Simulation summary

orthorhombic Mg1 Mn2 S1 Se2 (space group Imm2) by MACE-MPA-0 (machine-learned potential) (remark: not the ground state) -> shear modulus (Hill average) 13.26 GPa, Young's modulus (Hill average) 36.25 GPa, Poisson's ratio (Hill average) 0.367, longitudinal speed of sound in a polycrystal 4.221 km/s, transverse speed of sound in a polycrystal 1.935 km/s, elastic Debye temperature 221.0 K